Task: estimate the r2SCAN + spin-orbit coupling result for Ti4FeRu [Amm2].
Answer: magnetocrystalline anisotropy coefficient 0.0008 MJ/m³ and MAE 0.0005 meV per magnetic atom

Q: What does r²SCAN give for LaPdAuGa2 [P4/nmm]?
A: The main component Vzz of the EFG tensor at Au is 2.61 ×10²¹ V/m², the electric field gradient asymmetry η at the gold nucleus is 0.00, the magnitude of CQ(Au) is 34.6 MHz and the highest Au NQR frequency is 17.3 MHz.

Task: estimate the r²SCAN result for the 193Ir Mössbauer effect in Ti5IrPd4 [P4/mmm].
Answer: quadrupole splitting ΔEQ of Ir 1.11 mm/s, main component Vzz of the EFG tensor at Ir 7.19 ×10²¹ V/m² and electric field gradient asymmetry η at the iridium nucleus 0.00

Q: What does DD-RSH-CAM give for Sb on the Ge site in barium tetragermanate [P321] (at (x, y, z) = (0.15, 0.66, 0.59), Wyckoff 6g) (remark: The perfect crystal gains by a distortion that a defect or a carrier set off in another calculation, so it is probably unstable at 0 K, and these numbers are for the undistorted form)?
A: The (+/-) level relative to the valence band maximum is 5.42 eV and the (+/-) level's depth below the conduction band minimum is 2.09 eV.

Q: What does r2SCAN + spin-orbit coupling give for manganese monoboride [I4_1/amd]?
A: The local orbital moment on Mn for spin quantisation along the c axis is 0.016 μB and the m_orb(Mn) for M ∥ a is 0.019 μB.

Task: estimate the r²SCAN result for the amorphous TiO2/GaN interface (remark: a learned potential made the glass).
Answer: density of the dielectric 3.211 g cm⁻³ and insulator ε∞ 4.547

Q: What does r²SCAN give for Y2AuGe2 [P4/mbm]?
A: The main component Vzz of the EFG tensor at Au is -3.19 ×10²¹ V/m², the electric field gradient asymmetry η at the gold nucleus is 0.00, the magnitude of CQ(Au) is 42.2 MHz and the highest Au NQR frequency is 21.1 MHz.

Q: What does r²SCAN give for Ca2Rh3Ir2B4 [Fmmm]?
A: The magnitude of CQ(Ir) is 341 MHz and the highest Ir NQR frequency is 171 MHz.

Q: What does r2SCAN+rVV10 give for La6ReI10 [P-1]?
A: The NN La–Re separation is 2.84 Å and the NN La–I separation is 3.16 Å.

Q: What does r²SCAN give for Ba3SrZn2W2O12 [R3m] (absolute temperature 300 K)?
A: The median group velocity of heat-carrying phonons is 2.2 km/s.

Task: estimate the r²SCAN result for Sr2CaPd7Pt2 [R-3m].
Answer: main component Vzz of the EFG tensor at Pt -4.81 ×10²¹ V/m² and electric field gradient asymmetry η at the platinum nucleus 0.00

Q: What does PBEsol on HSE06 bands give for electron transport in R-niobium pentoxide [C2/m] (remark: Along at least one direction, the mobility isn't converged; The power factor isn't converged with the carriers' mesh of wavevectors)?
A: The charge-carrier drift mobility μ at a temperature of 300 K is 110 cm2/V·s, the weighted mobility (T = 300 K) is 78 cm2/V·s, the diffusion constant at 300 K is 2.8 cm²/s, the transport lifetime τtr at 300 K is 44 fs, the conductivity effective mass at 300 K is 0.69 m0 and the multivalley density of states effective mass (300 K) is 0.79 m0.